Experimentally, SiO2 (P42/mnm) has a bulk modulus of 298 GPa (stishovite, isothermal, derived from shock data, shock Hugoniot data).
Task: estimate the MACE-MPA-0 (machine-learned potential) result for stishovite (SiO2) (P42/mnm).
Answer: bulk modulus 281 GPa

Task: estimate the MACE-MPA-0 (machine-learned potential) result for TiWCo3Al3 (R-3m, No. 166).
Answer: bulk modulus 160 GPa

Q: What does PET-MAD-S 1.6 (machine-learned potential) give for RbPb2I5 (I4/mcm, No. 140)?
A: The bulk modulus is 13 GPa.

Q: What does PET-MAD-S 1.6 (machine-learned potential) give for Cd3AsP (Cmme, No. 67)?
A: The bulk modulus is 57 GPa.

Q: What does PET-OMat-S (machine-learned potential) give for Co2PtNi2 (R3m)?
A: The bulk modulus is 200 GPa.

Q: What does MACE-MPA-0 (machine-learned potential) give for CaIn2SbP (P63mc, No. 186)?
A: The bulk modulus is 41 GPa.

Task: estimate the MACE-MPA-0 (machine-learned potential) result for HfTa3Al2C2 (P3m1, No. 156).
Answer: bulk modulus 186 GPa

Experimentally, Nb (Im-3m) has a bulk modulus of 170.2 GPa (bcc).
Q: What does PW91 give for Nb?
A: The bulk modulus is 171 GPa.